Calculated properties

Nb2C (space group P-3m1); DFT-PBEsol; volume: 13.8 Å³/atom
GdTiNbO6 (space group Pna2_1), gap: HSE06, wavelength: 193, period: 100, width: 30, height: 150; an index that was given by hand (remark: with an index that was given by hand); wire-grid polarizer extinction ratio at 193 nm: 49.8 dB; wire-grid transmission for the passed polarisation at 193 nm: 28 %; real part of the film's complex refractive index at 193 nm: 2.20; k_film(193 nm): 1.13
SrCu9Al4 (space group I4/mcm); DFT (r2SCAN); ρ(300 K) for 8 nm × 8 nm wire from r2SCAN: 22.8 micro-ohm cm
SrThAs2 (space group Fd-3m); a fit to the RPA's screening (on r²SCAN's bands); reciprocal screening length: 1.23 Å⁻¹
Pb4Sn2VSbO13 (space group P2_1); r²SCANh; calculated minimum direct energy gap: 2.56 eV; theoretical density: 8.28 g/cc; E_compound − E_competing phases: 37 meV atom⁻¹
β-ThSi2; DFT (r2SCAN); ratio of the two largest principal plasma energies (smaller/larger): 1; α_sol (flat surface): 31 %; visible light transmittance of a film 10 nm thick: 27 %; localized surface plasmon resonance quality factor −ε1/ε2 at 633 nm: 0.84; R(633 nm): 66 %; reflectance difference between polarizations at 633 nm: 37 points
Ho2Cu2In (space group P4/mbm); DFT (r2SCAN); theoretical density: 9.23 g/cc; E_compound − E_competing phases: -35 meV atom⁻¹; Fermi-level density of states: 0.70 per eV per atom
La4Al2O9 (space group P2_1/c), (11-1) face; DFT (r2SCAN); ionisation energy: 4.85 eV
AgCd3 (space group Fm-3m); DFT (r2SCAN); volume: 19.8 Å³/atom
Fe5OsBe4Si6 (space group P4/mmm); HSE06 with spin-orbit coupling; HSE06+SOC band gap: 0.33 eV; E_inv (HSE06, negative for inverted bands): 1.02 eV
Sn4Bi (space group R-3m); DFT (r2SCAN); magnetic moment: 0.00 μB/atom
GdV2O4 (space group Fddd); r²SCAN+U; magnetic moment: 0.00 μB/atom
CaB6O4N4 (space group Pbcn); hybrid DFT (HSE06); ΔHf: -2.00 eV/atom
Cs4Pd (space group P-6m2); r²SCAN+rVV10; volume: 72.6 Å³/atom
KBeAs (space group P6_3/mmc), wavelength: 630, thickness: 600, diameter: 10, bias: 0.5, gap: HSE06, bands: semilocal; HSE06, with r²SCAN's spin-orbit correction; calculated band gap energy Eg of the photodiode material: 1.63 eV
Zn3In20SnO32 (space group P-43m); r²SCAN+rVV10; ΔHf: -1.74 eV/atom